r2SCAN ΔSCF gives an O atom (of a hydroxyl; neighbours Zn at 1.99 Å (which has 4 O), In at 2.27 Å (6 O), In at 2.36 Å (6 O); H at 0.967 Å; 0.97 Å from the defect) at interstitial H (charge +1; as a hydroxyl; nearest metals Zn at 2.4 Å, In at 2.6 Å, In at 2.7 Å, Zn at 2.9 Å and Zn at 3.0 Å) in amorphous InGaZnO_x (In/Ga/Zn molar ratio 1/1/2) (remark: a learned potential made the glass; without the cell's charged background, about 0.2 eV higher per unit of positive charge) an O 1s core-level binding energy shift relative to the O average in the defect-free film of 1.78 eV. HISS predicts that a substitutional Zr impurity at the Y site in cubic Y<sub>2</sub>O<sub>3</sub> (Ia-3) (on the Y site with 6 O neighbours at a mean 2.28 Å, net spin 0 μB at charge +1 and 1 μB at charge 0, in a metastable form at charge +1) (remark: from an extrapolated curve; such values missed their lab check) has a relaxation energy in charge state 0, from the equilibrium geometry of charge state +1 of 1.15 eV and a dimensionless Huang–Rhys coupling constant S for the defect relaxing in charge state 0 from its charge +1 geometry of 22.